clean GaN(10-10), ordered monolayer of the phosphonic acid C4H11O3P (R-PO(OH)2 → RPO3H* + H*, R = butyl, H* on a surface anion), molecular coverage 4.06 nm⁻², 2 per periodic cell by rev-vdW-DF2 (remark: not checked against measurements; protons moved, so the layer isn't quite the equation's product) → reaction energy per molecule relative to the uncoated surface and gas-phase molecules (negative = favorable) -4.54 eV, monolayer formation energy per unit area from the uncoated surface and the gas (negative if favourable) -18.4 eV/nm²
bare Ir(111), ordered monolayer of the alcohol C18H38O (R-OH → RO* + ½ H2, R = octadecyl), 4.49 molecules per nm², 2 per cell by rev-vdW-DF2 (remark: not checked against measurements; a thicker slab probably binds a little more strongly) → reaction energy per molecule relative to the uncoated surface and gas-phase molecules (negative = favorable) -1.48 eV, monolayer formation energy per unit area from the uncoated surface and the gas (negative if favourable) -6.6 eV/nm²
rutile TiO2, clean (110) surface, ordered monolayer of the thiol C11H24OS (R-SH → RS* + H*, R = 11-hydroxyundecyl, H* on a surface anion), molecular coverage 2.61 nm⁻², 1 per periodic cell by optB88-vdW on rev-vdW-DF2 geometries (remark: not checked against measurements; sensitive to the slab's thickness) → reaction energy per molecule relative to the uncoated surface and gas-phase molecules (negative = favorable) -2.20 eV
bare AlN(10-10), ordered monolayer of the phosphonic acid C6H7O3P (R-PO(OH)2 → RPO3H* + H*, R = phenyl, H* on a surface anion), 3.24 molecules per nm², 1 per cell by rev-vdW-DF2 (remark: not checked against measurements; protons moved, so the layer isn't quite the equation's product) → reaction energy per molecule relative to the uncoated surface and gas-phase molecules (negative = favorable) -6.78 eV, monolayer formation energy per unit area from the uncoated surface and the gas (negative if favourable) -22.0 eV/nm²
bare rutile SnO2(110), ordered monolayer of the phosphonic acid C10H6F17O3P (R-PO(OH)2 → RPO3H* + H*, R = 1H,1H,2H,2H-perfluorodecyl, H* on a surface anion), 3.11 molecules per nm², 2 per cell by r2SCAN+rVV10 on rev-vdW-DF2 geometries (remark: not checked against measurements; sensitive to the slab's thickness; a proton has passed between the heads, so the equation gives their average form) → reaction energy per molecule relative to the uncoated surface and gas-phase molecules (negative = favorable) -4.32 eV